DFT results

With r2SCAN+D3(BJ), we obtain for trigonal HgInTeI [P3m1, no. 156] (under biaxial strain of -0.8% in the (0001) plane) an electron effective mass of 0.15 electron masses.
With r2SCAN meta-GGA, we obtain for orthorhombic Ga6S2OSe6 [Imm2, no. 44] (in the Al6S2OSe6 lattice) an electron effective mass of 0.22 electron masses.
Calculations on cubic CsSrH3 (cesium strontium hydride) [Pm-3m, no. 221] with DFT (PBEsol) yield an electron effective mass of 0.44 electron masses.
With DFT (PBEsol), we obtain for rhombohedral CsBiS2 (cesium bismuth sulfide) [R3m, no. 160] an electron effective mass of 0.22 electron masses.
Calculations on trigonal CoCu3C6N6 [P-31m, no. 162] (in the CoAg3C6N6 lattice) with r2SCAN meta-GGA (remark: doubtful) yield an electron effective mass of 2.55 electron masses.
With r2SCAN meta-GGA, we obtain for monoclinic Al8PAs3Sb4 [C2, no. 5] (remark: doubtful) an electron effective mass of 0.33 electron masses.
With DFT-LDA, we obtain for C12H16CdN2S8 [C2/m] (+1.6% biaxial strain in the (010) plane) an electron effective mass of 1.78 electron masses.
With r2SCAN meta-GGA, we obtain for orthorhombic BaYAlO4 (barium yttrium aluminum oxide) [Imma, no. 74] (in the BaScAlO4 lattice) an electron effective mass of 0.65 electron masses.
With SOGGA11, we obtain for monoclinic Mo3WO12 (molybdenum tungsten oxide) [Cm, no. 8] (+3% biaxial strain in (001), no Poisson relaxation) (remark: doubtful) an electron effective mass of 1.34 electron masses.
Calculations on tetragonal AgH4WNO4 [I-4, no. 82] with rev-vdW-DF2 yield an electron effective mass of 0.71 electron masses.
With HSE06+D3(BJ), we obtain for BaP2O4H4 [Ccce] (+1% uniaxial strain along [001], other dimensions held) an electron effective mass of 0.71 electron masses.
With r2SCAN meta-GGA, we obtain for β-Ge3N4 [P63/m, no. 176] (shear strain of +3.6% between the [1-100] and [11-20] directions) an electron effective mass of 0.25 electron masses.
With AM05, we obtain for cubic ScPb2TaO6 [Fm-3m, no. 225] an electron effective mass of 0.27 electron masses.
With r2SCAN meta-GGA, we obtain for orthorhombic Ba2Lu2Se5 (barium lutetium selenide) [Ima2, no. 46] an electron effective mass of 0.42 electron masses.
Calculations on triclinic C6H4ClNO2 [P-1, no. 2] (pressurized to 1.5 GPa) with r2SCAN+D3(BJ)-ATM yield an electron effective mass of 1.28 electron masses.
Calculations on trigonal Mg2Zn4S5Te [P3, no. 143] with DFT (PBEsol) yield an electron effective mass of 0.17 electron masses.
Calculations on orthorhombic Al3BAs3Sb [Amm2, no. 38] with LAK (remark: doubtful) yield an electron effective mass of 0.22 electron masses.
With DFT (PBEsol), we obtain for tetragonal CsHI2 [I4/mcm, no. 140] (uniaxial strain ∥ [100]: -1.5%, transverse dimensions constant) an electron effective mass of 0.71 electron masses.
With r2SCAN meta-GGA, we obtain for triclinic Ag2ZnBr2I2 [P1, no. 1] an electron effective mass of 0.27 electron masses.
Calculations on trigonal Y3LuSc2O9 (yttrium lutetium scandium oxide) [P3m1, no. 156] with HLE17 yield an electron effective mass of 2.04 electron masses.
With DFT-LDA, we obtain for RbYO2 [R-3m] (+3.38% shear strain between [11-20] and [1-100]) an electron effective mass of 0.55 electron masses.
Calculations on rhombohedral MgAlInGeO6 [R3, no. 146] with MVS yield an electron effective mass of 0.32 electron masses.
With DFT (PBEsol), we obtain for rhombohedral SrPdBi2O6 (strontium palladium bismuth oxide) [R3, no. 146] an electron effective mass of 1.16 electron masses.
With TASK, we obtain for tetragonal Na2ZnSiSe4 [I-4, no. 82] (pressurized to 2 GPa) an electron effective mass of 1.18 electron masses.
Calculations on triclinic C34H20F4O2 [P-1, no. 2] (pressurized to 4.5 GPa) with PBEsol+D3(BJ) (remark: doubtful) yield an electron effective mass of 1.95 electron masses.
With DFT (PBEsol), we obtain for rhombohedral Ti2Si5C7 [R3m, no. 160] an electron effective mass of 0.52 electron masses.
With HSE06 hybrid DFT, we obtain for monoclinic Ag2PdHg2Cl8 (silver palladium mercury chloride) [C2/m, no. 12] an electron effective mass of 1.54 electron masses.
Calculations on monoclinic C2HgN2Se2 [P21/c, no. 14] ([010] axis strained uniaxially by -2%) with r2SCAN+D3(BJ) yield an electron effective mass of 1.03 electron masses.
With DFT (PBEsol), we obtain for hexagonal ScInS2 (scandium indium sulfide) [P63/mmc, no. 194] (under biaxial strain of +1% in the (10-10) plane) (remark: doubtful) an electron effective mass of 0.39 electron masses.
With r2SCAN meta-GGA, we obtain for monoclinic TlCuTiS3 (thallium copper titanium sulfide) [P21/m, no. 11] an electron effective mass of 1.24 electron masses.
With mBEEF, we obtain for rhombohedral LiAuH2 (lithium gold hydride) [R-3m, no. 166] an electron effective mass of 0.11 electron masses.
With r2SCAN-L, we obtain for monoclinic Na2YLaTe4 (sodium yttrium lanthanum telluride) [P2/m, no. 10] (remark: doubtful) an electron effective mass of 0.54 electron masses.